Simulation summary

| crystal | symmetry | case | functional | remark | result |
|---|---|---|---|---|---|
| UTcC2 | Pnma | (001) surface, 5.5 Å film | rVV10+SOC | - | work function Φ 4.94 eV |
| Ti3Pd2Al2 | #166 | C_i× defect, pure-element reservoirs, 28-atom supercell | DFT-r2SCAN | - | E_f 0.41 eV |
| Ca3N2 | #164 | (10-11) surface plane, t_film = 17.8 Å | DFT (LDA) | - | VBM depth below vacuum 2.54 eV |
| Rb2K2CdP2 | #166 | - | DFT-HSE06 | - | theoretical bandgap 1.30 eV |
| L12 Ag3In | - | - | DFT-PBEsol | - | electronic density of states near the Fermi level (within about 0.4 eV) 0.286 states/eV per atom |
| Ag2Cu | #129 | (001) surface plane, t_film = 11.1 Å | DFT-PBEsol | - | work function Φ 4.41 eV |
| In2GaP2As | P-3m1 | (10-10) surface, 9.9 Å film | DFT-PBEsol | - | work function Φ 4.18 eV |
| Pt3NiCu4 | #38 | V_Cu× defect (next to 7 Cu, 1 Ni and 4 Pt), pure-element reservoirs, 32-atom supercell | r²SCAN+rVV10 | doubtful: it includes the strain energy of another functional's geometry | E_f 1.51 eV |
| Ag2O3 | Fdd2 | (110) surface, 12.1 Å film | DFT-r2SCAN | - | VBM depth below vacuum 6.36 eV |
| Pt2Al3 | #164 | Na_Al defect (6-fold site), 1 of 18 replaced | DFT-PBEsol | - | substitutional energy 2.23 eV |
| Sn5Te6 | #12 | In_Sn defect (site 1 of 3), 1 of 15 replaced | rVV10 | - | lattice parameter a 7.688 Å; cell parameter along the b axis 4.445 Å; c-axis lattice parameter 21.87 Å; average nearest-neighbor distance at the 6-coordinate dopant site 3.103 Å; relative change in mean atomic volume -0.092 % |
| ordered Ga0.8Al0.2P0.6Sb0.4 | #8 | (010) surface plane, t_film = 8.1 Å | DFT-r2SCAN | - | electron affinity 4.01 eV |